First-principles data

Crystal; Space group; Method; Remark; Heat of formation [eV/atom]
InGa2P2Sb; Cm; AM05; doubtful: it includes the strain energy of another functional's geometry; -0.16
TaZnNi; P63/mmc; LAK; -; -0.11
W2Ge3; I4/mmm; PET-OMat-S (machine-learned potential); -; 0.25
Hg3Zn5S5Se3; P3m1; r²SCAN; -; -0.63
In4AlAs2Bi3; Imm2; PBEsol; -; -0.02
HfNiP; P-6m2; MACE-MPA-0 (machine-learned potential); -; -1.09
Ca2Bi2O7; P-1; r²SCAN; -; -1.72
SrPdIn; P-6m2; vdW-DF3-opt1; doubtful: it includes the strain energy of another functional's geometry; -0.59